Simulation summary

Calculations on PtNi₃SiGe₃ (Pm) (-2.4% uniaxial strain along [001]) with SevenNet-0 (machine-learned potential) yield an average volume per atom of 14.0 Å³/atom.